Simulation summary

Task: estimate the DLPNO-CCSD(T)/CBS//B3LYP-D4 plus ωB97M-V/SMD solvation result for the Si–H hydrolysis step for SiH(SiH₃)₂-H in water, facilitated by NH₃ (silicon cluster model) (3 further explicit waters, etchant at 1 mol/L, associative path) (remark: this method missed its lab check).
Answer: Gibbs free energy of association of the separated reactants into the reactant complex at 25 °C 30.1 kJ mol⁻¹, Gibbs free energy of the first transition state (Si-O bond formation and H transfer) relative to the separated reactants at 25 °C 92.3 kJ mol⁻¹, G(adduct intermediate) − G(separated reactants) at 25 °C 87.1 kJ mol⁻¹, ΔG(TS2, Si–H cleavage + H transfer) vs. separated reactants at 25 °C 106.5 kJ mol⁻¹ and relative free energy of the product complex (PC) at 25 °C, with the sum of the isolated reactants set to zero -20.0 kJ mol⁻¹

Q: What does r2SCAN + spin-orbit coupling give for HfAu in P4/nmm (r2SCAN structure)?
A: The (ρ₀λ)_a, constant mean free path is 12.4 ×10⁻¹⁶ Ω m², the resistivity–mean free path product for transport along c, constant-λ approximation is 25.1 ×10⁻¹⁶ Ω m² and the ρ×λ figure of merit (constant mean free path, from the isotropic average of the conductivity tensor) is 14.9 ×10⁻¹⁶ Ω m².

Q: What does LC-ωPBE-D3(BJ)/SMD//B3LYP-D4 give for aqueous Si-N bond scission in SiF₃-NHSiH₃ (a cluster representing silicon nitride) by HF in the presence of H₃O⁺ (3 further explicit waters, etchant at 1 mol/L, its parts already together, an alternative to the lowest path found, associative path) (remark: this method missed its lab check; rough, as a constrained structure stands in for a saddle; the vibrations don't confirm a saddle; a structure keeps a stray imaginary mode; ωB97M-V's Si-N barriers are far below those from measured etch rates)?
A: The Gibbs energy of activation at 25 °C taken as the largest increase from the reactants or any preceding minimum is 63.0 kJ mol⁻¹.

Q: What does r2SCAN+rVV10 give for the etch step (*O)2SiF2 + H2S(g) → (*O)SiF2(SH) + *OH (H2S breaking the Si-O back bond; once the site has reacted with 1 HF) on SiO₂ (amorphous, OH surface density 4.1/nm²) (at the Si that starts bonded to F at 1.57, F at 1.58, O at 1.60 and O at 1.61 Å, whose 1.61 Å bond breaks, 1.45 nm² cell) (remark: one patch of a glass that a learned potential made; one site of one small amorphous model; the surface is metastable, as it has a lower form)?
A: The vacuum-referenced highest occupied eigenvalue of the slab prior to the step is -8.03 eV, the E_LUMO − E_vac of the slab before reaction is -1.70 eV and the change in outward dipole moment per cell from the initial surface to the transition state is -0.20 e Å.

Task: estimate the r2SCAN on HSE06 geometries result for a H interstitial next to C incorporated on the N sublattice in wurtzite AlN (charge +1, spin 1/2, about Cs symmetry, nucleus: N with 4 Al at 1.87 to 1.90 Å, 3.03 Å from the atom with the most spin, mean of 2 alike) (remark: in a test radical the isotropic part was over 25% off the all-electron value).
Answer: isotropic ¹⁴N hfcc 4.93 MHz and ¹⁴N anisotropic hyperfine constant b (A∥ = a + 2b) 3.14 MHz

Task: estimate the r2SCAN ΔSCF on r2SCAN+rVV10 geometries result for a C atom (in C6H13S; bonded to 2 H, C and S) of reacted HexSH (split into C6H13S (on Zr) and H (on O)) on hydroxylated monoclinic ZrO₂(1̄11) surface (4.5 bridging OH/nm²) (coverage 0.75 per nm²) (remark: its lab check passed, but had no case like this; other products may be lower).
Answer: C 1s XPS binding energy referred to the vacuum level of the surface before adsorption and calibrated to a single measured peak 289.40 eV

Task: estimate the PBE0-D3(BJ) result for the gas-phase reaction SeCl(hmds) → SeCl + hmds (hmds: bis(trimethylsilyl)amido).
Answer: Se-N bond distance to the departing ligand in the reactant complex 1.803 angstrom, total Wiberg-Mayer bond order to the dissociating ligand 1.07, compliance-based force constant of the bond that breaks 360 N/m, Bader fragment charge of the leaving ligand before dissociation -0.27 e and electronic dissociation energy with fragments kept at their geometries in the reactant 311 kJ mol⁻¹

Q: What does RPBE//rev-vdW-DF2 give for amidine formation on Rh(111) via Me-amd(ad) + NH₃(ad) → HMe-amd(ad) + NH₂(ad) (HMe-amd: N,N'-dimethylacetamidine, Me-amd: N,N'-dimethylacetamidinate)?
A: The E_a relative to separately adsorbed reactants is 1.14 eV.